DFT results

crystal & symmetry & system & method & result \\
\hline
(11$\bar{2}$0)-oriented SnGeSSe surface & R3m & t$_{film}$ = 8.0 Å & HSE06@PBE & calculated bandgap energy 1.22 eV \\
ordered AlP$_{0.5}$As$_{0.5}$ & P3m1 & neutral P-on-Al antisite ($\mathrm{P_{Al}}$) (next to 3 As and 1 P), 36-atom simulation cell & PBEsol & mean radial shift ⟨Δr⟩ of the defect's first neighbours (negative if inward) 0.026 Å; largest displacement magnitude among host-lattice atoms 0.044 Å \\